Calculated properties

amorphous InGaZnO4 of low density (5.24 g/cm³), Ga atom (with a share of the trapped electrons; neighbours O at 1.86, 1.88 and 1.90 Å; nearest metal In at 2.64 Å; 2.19 Å from the defect) at an O vacancy holding one H (charge -1; as H on metal; the missing O was bonded to 2 Ga and 1 Zn; nearest metals Ga at 2.0 Å, Ga at 2.2 Å, In at 2.6 Å, Zn at 2.6 Å and Ga at 3.3 Å) by r2SCAN (remark: not checked against measurements; a learned potential made the glass; it may ionize in a larger cell; metals trap two of the electrons, and in HSE06 such forms are almost never as stable as charge +1; without the cell's charged background, about 0.2 eV higher per unit of positive charge; with the core hole its sign may differ) => Ga 1s BE shift (initial state only) vs. mean Ga BE of the defect-free film 0.19 eV, initial-state ΔBE(Ga 1s) vs. the same atom without the defect -0.03 eV
La in place of Hf paired with a vacancy of O at the 180° domain wall on (010) in polar orthorhombic (Pca21) Hf0.5Zr0.5O2, with the tetragonal pattern reversed and the polar layers in register, which is locally Pbca, cations ordered in planes that alternate along c, charge +1, defect at (0, 0, 0) and (0.25, -0.25, -0.25) of the non-polar parent's cell, 3-fold O site, one defect per 53 Å² of wall, wall moving with oxygen crossing the cation plane by r2SCAN on r2SCAN+rVV10 geometries (remark: not checked against measurements) => energy barrier for moving the defect-free domain wall over the same wall area 0.774 eV
nitrogen vacancy near the Si<sub>2</sub>N<sub>2</sub>O/Si(001) interface, 0.4 Å into the Si from interface 2, at a site bonded to 3 Si by HSE06 (remark: one site in one model; one charge is only metastable; this method missed its lab check) => ε(+1/0) − E<sub>VBM</sub>, Si 1.43 eV, E<sub>C</sub> − E<sub>t</sub> (+1/0, Si) -0.31 eV, (+1/0) charge transition level above the a-Si<sub>2</sub>N<sub>2</sub>O VBM 3.21 eV, E<sub>C</sub> − E<sub>t</sub> (+1/0, a-Si<sub>2</sub>N<sub>2</sub>O) 1.80 eV, ε(+1/-1) − E<sub>VBM</sub>, Si 1.24 eV, E<sub>C</sub> − E<sub>t</sub> (+1/-1, Si) -0.11 eV
bare α-Al<sub>2</sub>O<sub>3</sub>(0001) slab, ordered monolayer of the thiol C12H10S (R-SH → RS* + H*, R = biphenyl-4-yl, H* on a surface anion), 3.41 molecules per nm², 2 per cell by BEEF-vdW on rev-vdW-DF2 geometries (remark: not checked against measurements) => grafting energy per molecule from the vapour onto the ungrafted surface (favourable when negative) -1.56 eV